First-principles data

| crystal | system | functional | bond length from Fe to the ligand's ring N [Å] | bond length from Fe to water [Å] |
|---|---|---|---|---|
| [Fe(C3H4N2)3(H2O)3]³⁺ dissolved in water | octahedral, sextet, ligand bound by 3 ring N, protonated at ring N ×3; ligand, in any protonation state: imidazole | B3LYP-D4/C-PCM with no outer waters | 2.052 | 2.113 |